Computed values

| Compound | Symmetry | System | Functional | Remark | Result |
|---|---|---|---|---|---|
| InGaAlAs₃ (indium gallium aluminum arsenide) | Imm2, orthorhombic | neutral v_Ga defect, 30-atom cell | PBE0 | - | net spin magnetic moment per cell 3 Bohr magnetons; maximum atom-resolved spin moment 0.252 Bohr magnetons |
| lithium zinc germanate | Pc, monoclinic | N_O defect (site 3 of 4), 12.5% N | GGA-PBE | - | net spin magnetic moment per cell 1 Bohr magnetons; maximum atom-resolved spin moment 0.277 Bohr magnetons |
| BaSi₆N₈ | Imm2, orthorhombic | S_N defect (site 3 of 3), 1 in 16 | LAK | - | net spin magnetic moment per cell 1.001 Bohr magnetons; maximum atom-resolved spin moment 0.026 Bohr magnetons |
| silicon carbide | I4̄m2, tetragonal | Ga_Si defect, under -1.2% of biaxial strain in the (001) plane, 1 in 16 | GGA-PBE | doubtful | net spin magnetic moment per cell 0.092 Bohr magnetons; maximum atom-resolved spin moment 0.006 Bohr magnetons |
| 4H-zinc sulphide | P6₃mc, hexagonal | neutral Hᵢ defect, 32-atom cell | revPBE | - | net spin magnetic moment per cell 0.999 Bohr magnetons; maximum atom-resolved spin moment 0.368 Bohr magnetons |
| Ga3Te2Se | - | neutral Ga vacancy (site 6 of 6) in a sheet, 36-atom cell | HSE06@PBE | doubtful | net spin magnetic moment per cell 1 Bohr magnetons; maximum atom-resolved spin moment 0.176 Bohr magnetons |
| GaAlSb₂ (gallium aluminum antimonide) | R3m, rhombohedral | neutral Ga_Sb defect (next to 3 Al and 1 Ga), 28-atom cell | r²SCAN | doubtful | net spin magnetic moment per cell 0.288 Bohr magnetons; maximum atom-resolved spin moment 0.033 Bohr magnetons |
| TiO2 | C2 | N substituting for O (site 3 of 5), 1 in 16 | revTPSS | - | net spin magnetic moment per cell 1 Bohr magnetons; maximum atom-resolved spin moment 0.541 Bohr magnetons |
| KLaTi₂O₆ (potassium lanthanum titanium oxide) | P4/mmm, tetragonal | neutral v_K defect, 40-atom cell | vdW-DF | doubtful | net spin magnetic moment per cell 0.000 Bohr magnetons; maximum atom-resolved spin moment 0.000 Bohr magnetons |
| Mg₂Zr₃O₈ (magnesium zirconium oxide) | P6₃mc, hexagonal | neutral v_Zr defect, 26-atom cell | r²SCAN | - | net spin magnetic moment per cell 4 Bohr magnetons; maximum atom-resolved spin moment 0.676 Bohr magnetons |
| KMgP (potassium magnesium phosphide) | Cmme, orthorhombic | neutral Hᵢ defect, under -4.5% of biaxial strain in the (110) plane (on the ordered crystal's own axes), 24-atom cell | AM05 | doubtful | net spin magnetic moment per cell 0.961 Bohr magnetons |
| Ru₄Ge₃Si | R3, rhombohedral | Co_Ru defect (next to 6 Ge, 6 Ru and 1 Si), 1 in 16 | r2SCAN0 | - | net spin magnetic moment per cell 1 Bohr magnetons; maximum atom-resolved spin moment 1.727 Bohr magnetons |
| YAlN₂ (yttrium aluminum nitride) | R3̄m, rhombohedral | Hg_Y defect, 1 in 7 | GGA-PBEsol | - | net spin magnetic moment per cell 0.985 Bohr magnetons; maximum atom-resolved spin moment 0.090 Bohr magnetons |
| MnZnO₂ (manganese zinc oxide) | P1, triclinic | neutral v_Zn defect (site 1 of 2), 32-atom cell | revPBE | doubtful: the moment doesn't fit the electron count, so bands are partly filled on this k-mesh | net spin magnetic moment per cell 1.814 Bohr magnetons; maximum atom-resolved spin moment 4.358 Bohr magnetons |
| tetragonal scheelite BVO | - | Hf_Bi defect, 1 in 4 | r²SCAN | - | net spin magnetic moment per cell 1 Bohr magnetons; maximum atom-resolved spin moment 0.678 Bohr magnetons |
| La3FeO6 | R3 | N substituting for O (next to 1 Fe), 16.7% N | RPBE | - | net spin magnetic moment per cell 4 Bohr magnetons; maximum atom-resolved spin moment 3.124 Bohr magnetons |